rev-vdW-DF2 run on NH2NH adsorbed on Ru(0001) precovered with 2.9 tmm per nm², 1.02 nm² cell, tmm: trimethylenemethane finished: shortest adsorbate-to-substrate N–Ru bond distance = 2.14 Å, intra-adsorbate N–H bond length = 1.03 Å, adsorbate N–N bond length = 1.45 Å